First-principles data

Task: estimate the LDA result for a neutral lithium-site vacancy in lithium borohydride (No. 40) (48-atom supercell, referenced to the pure elements) (remark: doubtful: it includes the strain energy of another functional's geometry).
Answer: defect formation enthalpy ΔH_f 4.71 eV